1. Ba2PdGa2(001) surface (C2/m), t_film = 10.6 Å: HSE06 (remark: doubtful: it includes the strain energy of another functional's geometry) surface energy 0.54 J/m2
2. MgZn2-type BaMg2(10-10) surface, t_film = 17.0 Å: HSE06 (remark: doubtful: it includes the strain energy of another functional's geometry) surface energy 0.46 J/m2
3. YRuO4(001) surface (P21/c), t_film = 3.6 Å: optB88-vdW (remark: doubtful: it includes the strain energy of another functional's geometry) surface energy 1.29 J/m2
4. Ta2NbW2Mo4(100) surface (C2/m), t_film = 19.3 Å: PET-OMat-S (machine-learned potential) surface energy 3.13 J/m2
5. CdGeN2 (Pna21), (010) surface, 6.9 Å film: r2SCAN surface energy 1.60 J/m2
6. gallium(II) sulfide(100) surface (Pnnm), t_film = 10.4 Å: PET-MAD-S 1.6 (machine-learned potential) surface energy 0.16 J/m2
7. Mg5ZnGa6(001) surface (Immm), t_film = 12.7 Å: SevenNet-l3i5 (machine-learned potential) surface energy 0.44 J/m2
8. Cd2Hg2ZnS5(100) surface (I-4m2), t_film = 8.1 Å: LDA surface energy 0.54 J/m2